Q: What does CHGNet 0.3.0 (machine-learned potential) give for Ag (space group Im-3m)?
A: The elastic constant C11 is 63.71 GPa, the elastic constant C12 is 88.10 GPa and the elastic constant C44 is 29.60 GPa.

Task: estimate the PET-OMat-S (machine-learned potential) result for ordered GaP₀.₈₇₅Sb₀.₁₂₅ (space group No. 8).
Answer: lowest optical phonon at the zone centre (negative if imaginary) 44.56 cm⁻¹